First-principles data

HSE06 gives LaAuSnS (R-3m) a computed energy band gap of 0.0 eV.
HSE06 predicts that PbErCuS3 (Cmcm) (remark: 4f levels left out) has a computed energy band gap of 2.4 eV.
r²SCAN+U gives MgNb4VO12 (P1) a computed energy band gap of 0.8 eV.
r²SCAN gives YScIrO6 (P-31c) a computed energy band gap of 0.6 eV.
HSE06 gives Sr2Pd3O8 (R-3m) a computed energy band gap of 2.3 eV.
r²SCAN+U predicts that Y2CuPdO6 (P21/c) has a computed energy band gap of 1.0 eV.
r²SCAN gives Mg14NbSn (Amm2) a computed energy band gap of 0.0 eV.
HSE06 gives Sr2CoFeO6 (Cmmm) a computed energy band gap of 0.0 eV.